Formula  Symmetry  Case  Functional  Remark  Substitution energy [eV]
ordered In0.5Ga0.5P0.875As0.125  Cm  lead incorporated on the indium sublattice (site 1 of 4), site fraction 1/12  r2SCAN+rVV10  doubtful  1.88
η2-AlCu  C2/m  indium incorporated on the copper sublattice (site 3 of 3), site fraction 1/15  BEEF-vdW  doubtful: it includes the strain energy of another functional's geometry  2.18
HfTiSe3Te  P21/m  Bi substituting for Ti, 1 in 4  optB86b-vdW  doubtful: it includes the strain energy of another functional's geometry  2.93
InAsS3  -  silicon incorporated on the arsenic sublattice in a sheet, site fraction 1/4  HSE06  -  -0.18
La2Pt5Zn5  Pmmm  iron incorporated on the platinum sublattice (next to 6 Zn), site fraction 1/10  HSE06  -  1.84
Hf2Zn  I4/mmm  titanium incorporated on the hafnium sublattice, site fraction 1/18  HSE06  -  0.21
ordered Ga0.125Al0.875P0.375As0.625  Pm  germanium incorporated on the aluminum sublattice (site 6 of 7), site fraction 1/14  LDA  doubtful: it includes the strain energy of another functional's geometry  1.78
PbSnSTe  P-1  As substituting for Te (next to 4 Pb and 2 Sn), 1 in 8  PBEsol  doubtful  0.76
Sb2S2Se  R3m  Cl substituting for Se, 1 in 7  rev-vdW-DF2  -  -0.22
Hf2TiPd4As4  P1  scandium incorporated on the hafnium sublattice (15-fold site), site fraction 1/6  revTPSS  doubtful: it includes the strain energy of another functional's geometry  -0.43
Ti3Ir2In3  P-62m  scandium incorporated on the titanium sublattice, site fraction 1/9  SOGGA  doubtful: it includes the strain energy of another functional's geometry  -0.28
Sr3Mg2In9  C2/m  silver incorporated on the indium sublattice (8-fold site), site fraction 1/18  SevenNet-0 (machine-learned potential)  -  -0.17
orthorhombic CaVO3  Pnma  Na substituting for V, 1 in 8  HSE06  doubtful: the cell isn't fully relaxed  1.49
NbMo7  R-3m  Ta substituting for Nb, 1 in 4  PET-OMAD-S (machine-learned potential)  -  -0.10
C14 Laves phase TaCo2  -  manganese incorporated on the cobalt sublattice (site 1 of 2), site fraction 1/24  PBEsol  -  -0.20
gamma2-Cr5Al8  -  tin incorporated on the aluminum sublattice (next to 9 Al and 3 Cr), site fraction 1/16  PBEsol  -  1.82
Pd5BiSe2  -  indium incorporated on the bismuth sublattice in a sheet, site fraction 1/4  PBEsol  doubtful  -1.15
Fr2NaAlCl6  Fm-3m  lead incorporated on the sodium sublattice, site fraction 1/4  r2SCAN+rVV10  -  4.31
Ti2NbZn  P4/mmm  Ta substituting for Nb, 1 in 8  mBEEF  doubtful: it includes the strain energy of another functional's geometry  0.15
NiAs-type IrSb  -  copper incorporated on the iridium sublattice, site fraction 1/24  PBEsol  -  0.10
Ru2NiCuAl4  Cm  cobalt incorporated on the nickel sublattice, site fraction 1/4  PET-OMat-S (machine-learned potential)  -  0.16
Pb4Sn2S3Se3  P1  Bi substituting for Sn (next to 2 S and 4 Se), 1 in 4  PBEsol  -  0.57
CaNiAgGe  P4/nmm  Si substituting for Ge, 1 in 8  LDA  doubtful: it includes the strain energy of another functional's geometry  -0.17
MgAg2InF7  Imma  mercury incorporated on the indium sublattice, site fraction 1/4  PBEsol  -  4.41